First-principles data

monoclinic CrS by HSE06 => formation energy -1.03 eV per atom [measured: formation enthalpy -155.6 kJ/mol (monoclinic, 298 K)]
Cs1 Ge1 I3 (R3m, no. 160) by PBE => formation energy -0.85 eV per atom
KV2O4(IO3)3 (Ima2) by HSEsol => formation energy -1.20 eV per atom
rock salt ZrC by LDA => formation energy -0.93 eV per atom [measured: formation enthalpy -47.8 kcal/mol]
grossite (CaAl4O7) by r2SCAN0 => formation energy -3.38 eV per atom [measured: formation enthalpy -950.7 kcal/mol (298 K)]
RbTiO(AsO4) (Pna21) by revPBE+D3 => formation energy -2.07 eV per atom
jamesonite Pb4FeSb6S14 by vdW-DF3-opt2 => formation energy -0.40 eV per atom
Br1 In1 (Cmcm, no. 63) by HSEsol => formation energy -0.69 eV per atom [measured: formation enthalpy -173.6 kJ/mol (298 K)]